PBEsol predicts that TiSiSe (P4/nmm) has a bulk modulus B_0 of 122 GPa.
PET-MAD-S 1.6 (machine-learned potential) predicts that Ta3NbC2 (C2/m) has a volume of 13.9 Å³ per atom.
PBEsol predicts that Pb2NbIrO6 (P4/mmm) (P4/mmm order with 33% unlike pairs) has a volume of 12.9 Å³ per atom.
MACE-MPA-0 (machine-learned potential) predicts that Sn3HfO8 (C222) has a volume of 14.1 Å³ per atom.